Task: estimate the r2SCAN result for BaAgSeF (P4/nmm, #129) (+3% uniaxial strain along [100]).
Answer: volume 22.7 Å³/atom

Task: estimate the vdW-DF-cx result for Li2ZnCl4 (P-42m, #111).
Answer: formation enthalpy -1.66 eV/atom

Task: estimate the PET-OMAD-S (machine-learned potential) result for ScAlN2 (Pmmm, #47).
Answer: G_Hill 162.2 GPa, E_Hill 391.1 GPa, VRH Poisson's ratio 0.206, v_L (polycrystal) 10.16 km/s, speed of sound (shear waves, polycrystal) 6.181 km/s and Debye temperature derived from elastic moduli 950.7 K

Task: estimate the SOGGA result for pyrite-type MgSe2 (Pa-3).
Answer: calculated electronic band gap 1.59 eV

Task: estimate the PBEsol result for CaSnTe2 (R-3m) (remark: without LO-TO splitting).
Answer: highest Γ-point phonon frequency 183 cm⁻¹

Task: estimate the PBEsol result for RbMg4P2Sb (P4/mmm, #123) (remark: doubtful: two programs disagree under PBEsol).
Answer: VRH Poisson's ratio 0.339

Q: What does AM05 give for Sr2Ca2Bi2S (I4/mmm) (-4.5% uniaxial strain along [001])?
A: The volume is 32.3 Å³/atom.

Task: estimate the PBEsol result for HfV2PtS8 (C2/m) (on the lattice of HfSn2PtS8).
Answer: average nearest-neighbour interatomic distance 2.425 Å and V-site bond length averaged over the 6 nearest neighbours 2.425 Å

Task: estimate the r2SCAN result for Cu2Al3 (I4/mmm, #139).
Answer: lowest optical phonon frequency at Γ (imaginary shown as negative) 81.39 cm⁻¹

Task: estimate the PBEsol result for ZnYSn2 (P4/mmm).
Answer: c13 50.95 GPa, c33 106.7 GPa, c44 28.59 GPa, intraband plasma frequency ω_p (isotropic average) 6.994 eV, ħω_p,ab 7.212 eV and intraband plasma energy for polarisation parallel to the c axis 6.538 eV

Task: estimate the CHGNet 0.3.0 (machine-learned potential) result for CaCu5-type SrPt5 (-2.4% biaxial strain in the (10-10) plane).
Answer: ΔE vs. the undeformed cell 13.85 meV atom⁻¹ and mean biaxial stress (tension positive) -4.496 GPa

Q: What does evGW0@PBEsol give for Li2SiS3 (Cmc21, #36)?
A: The calculated E_g^dir is 5.202 eV.

Task: estimate the HSE06 result for Ba2CdSeO6 (Fm-3m, #225).
Answer: calculated electronic band gap 1.80 eV

Q: What does rVV10 give for Ga2TeS (P63mc) (+2.4% biaxial strain in the (0001) plane, other dimensions held)?
A: The lowest optical phonon frequency at Γ (imaginary shown as negative) is 14.99 cm⁻¹.

Q: What does HSE06 give for Y4GaPS2 (P2/m, #10)?
A: The calculated electronic band gap is 0.00 eV.

Task: estimate the HISS result for LiFeBr4 (I-4, #82).
Answer: c33 8.83 GPa, c44 4.00 GPa, highest spin magnetic moment among all atomic sites 4.083 μB, VRH Poisson's ratio 0.228, v_L (polycrystal) 1.533 km/s and speed of sound (shear waves, polycrystal) 0.910 km/s